{"compound": "Mg2Pd3In2", "space_group": "R-3m", "method": "DFT (r2SCAN)", "quadrupole coupling size (In) [MHz]": 225, "highest NQR line (In) [MHz]": 37.5}
{"compound": "orthorhombic InZn2Sr", "space_group": "Pmma", "method": "DFT (r2SCAN)", "quadrupole coupling size (In) [MHz]": 42.2, "highest NQR line (In) [MHz]": 6.81}
{"compound": "tetragonal Pd2RhSrB", "space_group": "P4/mmm", "method": "DFT (r2SCAN)", "quadrupole coupling size (B) [MHz]": 0.373, "highest NQR line (B) [MHz]": 0.186}
{"compound": "hexagonal In3RuLa3Ge2", "space_group": "P-62m", "method": "DFT (r2SCAN)", "quadrupole coupling size (Ru) [MHz]": 9.10, "highest NQR line (Ru) [MHz]": 2.73, "field gradient Vzz (In) [×10²¹ V/m²]": -17.6, "field gradient's asymmetry (In)": 0.22, "quadrupole coupling size (In) [MHz]": 328, "highest NQR line (In) [MHz]": 54.5}
{"compound": "monoclinic SrLiBrCl2", "space_group": "P2_1/m", "method": "r2SCAN+rVV10", "quadrupole coupling size (Sr) [MHz]": 11.8, "highest NQR line (Sr) [MHz]": 1.95, "field gradient Vzz (Br) [×10²¹ V/m²]": -1.43, "field gradient's asymmetry (Br)": 0.83, "quadrupole coupling size (Br) [MHz]": 10.7, "highest NQR line (Br) [MHz]": 5.93}
{"compound": "tetragonal Al2BaGe2", "space_group": "I4/mmm", "method": "DFT (r2SCAN)", "quadrupole coupling size (Al) [MHz]": 4.55, "highest NQR line (Al) [MHz]": 1.36, "field gradient Vzz (Ge) [×10²¹ V/m²]": -10.3, "field gradient's asymmetry (Ge)": 0.00, "quadrupole coupling size (Ge) [MHz]": 48.8, "highest NQR line (Ge) [MHz]": 8.13}
{"compound": "monoclinic TiCr2Se6", "space_group": "C2/m", "method": "r2SCAN+rVV10", "quadrupole coupling size (Ti) [MHz]": 16.2, "highest NQR line (Ti) [MHz]": 3.45}
{"compound": "orthorhombic Al2ZrSc", "space_group": "Pmmm", "method": "DFT (r2SCAN)", "quadrupole coupling size (Zr) [MHz]": 16.6, "highest NQR line (Zr) [MHz]": 4.88, "field gradient Vzz (Al) [×10²¹ V/m²]": -2.46, "field gradient's asymmetry (Al)": 0.01, "quadrupole coupling size (Al) [MHz]": 8.71, "highest NQR line (Al) [MHz]": 2.61}
{"compound": "tetragonal MgCaK2F6", "space_group": "P4/mmm", "method": "DFT (r2SCAN)", "quadrupole coupling size (Ca) [MHz]": 2.03, "highest NQR line (Ca) [MHz]": 0.435, "field gradient Vzz (Mg) [×10²¹ V/m²]": 1.81, "field gradient's asymmetry (Mg)": 0.00, "quadrupole coupling size (Mg) [MHz]": 8.71, "highest NQR line (Mg) [MHz]": 2.61}
{"compound": "orthorhombic In2MgSrBa2", "space_group": "Pmc2_1", "method": "DFT (r2SCAN)", "quadrupole coupling size (Mg) [MHz]": 2.70, "highest NQR line (Mg) [MHz]": 0.770}
{"compound": "Ag5GaAl2", "space_group": "Pbam", "method": "DFT (r2SCAN)", "quadrupole coupling size (Al) [MHz]": 1.32, "highest NQR line (Al) [MHz]": 0.352}
{"compound": "Sr3InO", "space_group": "C2/c", "method": "r2SCAN+rVV10", "quadrupole coupling size (O) [MHz]": 1.35, "highest NQR line (O) [MHz]": 0.405}
{"compound": "Hf2Ni3Zn2", "space_group": "R-3m", "method": "DFT (r2SCAN)", "quadrupole coupling size (Zn) [MHz]": 12.8, "highest NQR line (Zn) [MHz]": 3.85}
{"compound": "tetragonal Co2Zr2Mg", "space_group": "P4/mbm", "method": "DFT (r2SCAN)", "quadrupole coupling size (Zr) [MHz]": 22.0, "highest NQR line (Zr) [MHz]": 6.46, "field gradient Vzz (Co) [×10²¹ V/m²]": 3.43, "field gradient's asymmetry (Co)": 0.03, "quadrupole coupling size (Co) [MHz]": 34.9, "highest NQR line (Co) [MHz]": 7.47}
{"compound": "rhombohedral EuCeN2", "space_group": "R-3m", "method": "DFT (r2SCAN)", "quadrupole coupling size (N) [MHz]": 0.218, "highest NQR line (N) [MHz]": 0.163}
{"compound": "rhombohedral Ga6RhNiBa2", "space_group": "R-3m", "method": "DFT (r2SCAN)", "quadrupole coupling size (Ga) [MHz]": 43.7, "highest NQR line (Ga) [MHz]": 22.0}
{"compound": "ScZrAu2Ga2", "space_group": "P-6m2", "method": "DFT (r2SCAN)", "quadrupole coupling size (Zr) [MHz]": 9.50, "highest NQR line (Zr) [MHz]": 2.85, "field gradient Vzz (Ga) [×10²¹ V/m²]": 7.79, "field gradient's asymmetry (Ga)": 0.00, "quadrupole coupling size (Ga) [MHz]": 32.2, "highest NQR line (Ga) [MHz]": 16.1}
{"compound": "trigonal InMgRbBr6", "space_group": "P-31c", "method": "r2SCAN+rVV10", "quadrupole coupling size (Mg) [MHz]": 0.038, "highest NQR line (Mg) [MHz]": 0.011, "field gradient Vzz (In) [×10²¹ V/m²]": -0.148, "field gradient's asymmetry (In)": 0.00, "quadrupole coupling size (In) [MHz]": 2.76, "highest NQR line (In) [MHz]": 0.460}
{"compound": "rhombohedral Ce3Rb3GeS8", "space_group": "R-3m", "method": "r2SCAN+rVV10", "quadrupole coupling size (Ge) [MHz]": 6.21, "highest NQR line (Ge) [MHz]": 1.03}
{"compound": "hexagonal Al3Pt2La", "space_group": "P6/mmm", "method": "DFT (r2SCAN)", "quadrupole coupling size (Al) [MHz]": 7.14, "highest NQR line (Al) [MHz]": 2.07}
{"compound": "monoclinic TlRbGeOSeS", "space_group": "C2/m", "method": "r2SCAN+rVV10", "quadrupole coupling size (O) [MHz]": 5.61, "highest NQR line (O) [MHz]": 1.50, "field gradient Vzz (Se) [×10²¹ V/m²]": 34.7, "field gradient's asymmetry (Se)": 0.11, "field gradient Vzz (S) [×10²¹ V/m²]": 14.1, "field gradient's asymmetry (S)": 0.30}
{"compound": "Ni9PdSb2", "space_group": "P4/mmm", "method": "DFT (r2SCAN)", "quadrupole coupling size (Sb) [MHz]": 3.25, "highest NQR line (Sb) [MHz]": 0.976}
{"compound": "LaScTeO6", "space_group": "P-31c", "method": "DFT (r2SCAN)", "quadrupole coupling size (Sc) [MHz]": 14.2, "highest NQR line (Sc) [MHz]": 3.04, "field gradient Vzz (Te) [×10²¹ V/m²]": 1.17, "field gradient's asymmetry (Te)": 0.00, "field gradient Vzz (O) [×10²¹ V/m²]": 10.2, "field gradient's asymmetry (O)": 0.16}
{"compound": "Rb2Si3B2O10", "space_group": "Fdd2", "method": "DFT (r2SCAN)", "quadrupole coupling size (B) [MHz]": 0.111, "highest NQR line (B) [MHz]": 0.058}